With DFT-r2SCAN, we obtain for a silver-for-silicon substitution (Ag(Si)) in ordered Ge0.25Si0.75 in P-4m2, No. 115 (ordered alloy, Wyckoff position 2g with 2 Si and 2 Ge neighbors at an average distance of 2.38 Å) (remark: this charge state isn't settled; may be far off, from a poor partition) a silver Bader net charge at a total defect charge of +1 of -0.29 e. Calculations on an In atom (bonded to 5 O; to 4 O without the defect; 3.30 Å from the defect) at an O vacancy (charge +2; the missing O was bonded to 1 In, 1 Ga and 1 Zn; nearest metals Zn at 2.3 Å, In at 3.3 Å, Ga at 3.3 Å and In at 3.6 Å) in low-density amorphous structure of InGaZnO4 at 4.75 grams per cubic centimetre with DFT-r2SCAN (remark: not checked against measurements; a learned potential made the glass; without the cell's charged background, about 0.2 eV higher per unit of positive charge; with the core hole its sign may differ) yield an In 1s binding energy shift without final-state effects, relative to the In average in the defect-free film of 0.85 eV and a change in the atom's initial-state In 1s binding energy on introducing the defect of 0.41 eV. With r2SCAN+rVV10, we obtain for layered hexagonal (held flat) AlN with Er on 41.7% of the cation sites (stress-free, one quasi-random Al28Er20N48 cell) an effective coordination number of aluminum of 4.0, a mean bond length at Al sites of 1.970 Å, an effective coordination number of erbium of 4.7, a mean bond length at Er sites of 2.245 Å, an effective coordination number of nitrogen of 3.8 and a mean bond length at N sites of 2.044 Å. With RPBE//rev-vdW-DF2, we obtain for SiF adlayer on the Ru/Si-terminated RuSi(110) surface (CsCl structure) (periodic surface cell of 0.97 square nanometres) (remark: not checked against measurements) an adlayer energy of formation normalized per adsorbate, 1.0 adsorbates per nm², reference gases HF, SiH4 and H2 of -1.34 eV, an adlayer energy of formation normalized per adsorbate, 4.1 adsorbates per nm², reference gases HF, SiH4 and H2 of -1.30 eV and an adlayer energy of formation normalized per adsorbate, 8.2 adsorbates per nm², reference gases HF, SiH4 and H2 of -1.21 eV. With transition-state theory on optB88-vdW//r2SCAN+rVV10, we obtain for MoO2Cl2 adsorbed on a full inhibitor layer of (dimethylamino)trimethylsilane (bound by SiMe3(NMe2) + H* → SiC3H9* + C2H7N; 2.7 per nm²) on amorphous Al2O3 with 7.2 OH per nm² (1.11 nm² cell) (remark: not checked against measurements; one patch of a glass that a learned potential made; the slab has a lower form; with estimated vibrations) an Arrhenius activation energy for molecular desorption (400 °C) of 0.64 eV, a decadic logarithm of the molecular desorption rate constant in s⁻¹ at 250 °C of 10.3, a decadic logarithm of the molecular desorption rate constant in s⁻¹ at 400 °C of 11.7 and a decadic logarithm of the molecular desorption rate constant in s⁻¹ at 550 °C of 12.5. Calculations on bis(acetylacetonato)dioxomolybdenum adsorbed on AlN(0001) with a mixed 3:1 NH2:NH3 termination, one group on every top Al atom (1.00 nm² periodic slab model) with HSE06-D3(BJ)//r2SCAN+rVV10 (remark: not checked against measurements; crowded by its periodic images; the polar slab has an unscreened field) yield a molecular ΔE_ads (negative for binding) of -1.09 eV. Calculations on an inhibitor layer of 3-hexyne (bound by hexyne → C6H9* + ½ H2) on bare Mo(110) surface (0.7 molecules per nm² in a 1.54 nm² surface cell) with r2SCAN+rVV10 yield a fraction of surface area covered by the molecules' vdW spheres of 0.22, a largest opening diameter of 8.5 Å and an average adsorbate height above the surface (to the top atom of each molecule) of 4.7 Å. Calculations on the manganese–zinc neutral-atom pair in isolation (lowest electronic state located, positive if the negative end points away from Zn) with scalar-relativistic r2SCAN yield a dipole moment μ at an interatomic distance of 2 Å of -0.76 D, a dipole moment μ at an interatomic distance of 2.2 Å of -0.83 D, a dipole moment μ at an interatomic distance of 2.4 Å of 0.84 D, a dipole moment μ at an interatomic distance of 2.6 Å of 0.53 D and a dipole moment μ at an interatomic distance of 2.8 Å of 0.24 D. With HSE06-D3(BJ)//r2SCAN+rVV10, we obtain for the reaction O-Hf(C5H5)(NMe2)2* + NH3 → O-Hf(NH2)(NMe2)2* + CpH (co-reactant's ligand exchange; following O-H* + HfCp(NMe2)3 → O-Hf(C5H5)(NMe2)2* + HNMe2; the grafted Hf is bonded to one O of the surface) on OH-terminated α-cristobalite SiO2(101), 4.9 single SiOH/nm² (1.63 nm² simulation cell) (remark: r2SCAN+rVV10 missed its lab check on barriers; a barrierless path may exist; a higher saddle may lie on the way) a barrier height referenced to the adsorbed state of 1.59 eV, an apparent activation energy (TS relative to the separated reactants) of 0.86 eV, a reverse barrier from the adsorbed products of 0.45 eV and an overall activation energy, largest rise from any state to a later one, with desorption included of 1.71 eV. Calculations on Si–C bond cleavage in the SiC or SiCO cluster model Si(OH)3-C(SiH3)3 by HF2⁻ in aqueous solution (3 additional explicit H₂O, etchant at 1 mol L⁻¹, alternative pathway (associative) rather than the lowest found) with PBE0-D3(BJ)/SMD//B3LYP-D4 (remark: this method missed its lab check) yield a ΔG‡(25 °C, largest rise from reactants or any earlier minimum) of 82.2 kJ/mol. With r2SCAN on HSE06 geometries, we obtain for a titanium-for-silicon substitution (Ti(Si)) in Si2N2O (disilicon dinitride oxide) in Cmc21, No. 36 (charge -1, spin 1/2, about C1 symmetry, nucleus: O with 1 Si at 1.59 Å and 1 Ti at 1.84 Å, 1.84 Å from the atom with the most spin) a ¹⁷O nuclear quadrupole coupling e²Qq/h of -2.21 MHz and a Voronoi spin population of the atom of 0.010 electrons. With DFT-PBEsol, we obtain for LaRu3B2 in P6/mmm, No. 191 (geometry optimized at the r²SCAN level) a ρ₀λ product along a (constant mean free path approximation) of 12.0 ×10⁻¹⁶ Ω m², a (ρ₀λ)_c, constant mean free path of 8.79 ×10⁻¹⁶ Ω m² and a ρλ (constant λ, from direction-averaged σ) of 10.7 ×10⁻¹⁶ Ω m².